First-principles data

crystal & symmetry & case & method & remark & relative energy taking the R$\bar{3}$m atomic ordering with 29% unlike-species pairs as zero [meV/atom] \\
\hline
In3 N7 Sc4 & R3m, No. 160 & - & PBE & - & -0.553 \\
Pb7 S4 Se3 & R$\bar{3}$m, No. 166 & ordered, space group R$\bar{3}$m, 43% unlike pairs & LDA & - & -0.071 \\
Al3 N7 Sc4 & R$\bar{3}$m, No. 166 & ordered, space group R$\bar{3}$m, 43% unlike pairs & SCAN & doubtful: it includes the strain energy of another functional's geometry & -3.514 \\